TaIrZn2 (I-4m2); r²SCAN+D3(BJ)+SOC; volume 14.5 Å^3/atom
clinopyroxene CaFeGe2O6; r²SCAN; volume 12.1 Å^3/atom
BaAg2Al (R-3m); r²SCAN+D3(BJ); volume 26.3 Å^3/atom
CsKMgCdSb2 (Pmm2); PBEsol+D3(BJ); volume 31.5 Å^3/atom
InGa3As2P2 (Pmm2); PET-OMat-S (machine-learned potential); volume 23.6 Å^3/atom
MgAuZn2 (I4/mmm); r²SCAN; volume 15.7 Å^3/atom
Mg3Zn2Cd4Se9 (Cm); PBEsol; volume 26.1 Å^3/atom
Sc3HfSn2C2 (P3m1); PET-MAD-S 1.6 (machine-learned potential); volume 17.9 Å^3/atom
BaZnIn4 (Cmcm); r²SCAN; volume 27.0 Å^3/atom
RuNi2Ga3 (P4/mmm); PBEsol; volume 12.4 Å^3/atom
Ag3Hg2In3Te8 (P-4); r²SCAN+D4; volume 34.0 Å^3/atom
Ti2Pd2AlSb (I-42d); r²SCAN; volume 18.7 Å^3/atom